DFT results

PBEsol on rescaled r²SCAN geometries predicts that interstitial He in WC (P-6m2) (under 1 bar of He, if no compound forms) (remark: not checked against measurements) has a log10 of the helium solubility (atoms per host atom) at 100 °C of -79.8, a log10 of the helium solubility (atoms per host atom) at 400 °C of -47.2 and a log10 of the helium solubility (atoms per host atom) at 800 °C of -32.1.

r²SCAN+rVV10 on rescaled r²SCAN geometries predicts that He_i in dititanium nitride (P42/mnm) (under 1 bar of He, if no compound forms) (remark: not checked against measurements) has a log10 of the helium solubility (atoms per host atom) at 100 °C of -48.1, a log10 of the helium solubility (atoms per host atom) at 400 °C of -29.2 and a log10 of the helium solubility (atoms per host atom) at 800 °C of -20.4.